Ta₅Sr₅O₁₇ in Pnnm | DFT-HSE06 | theoretical energy band gap: 0.0 eV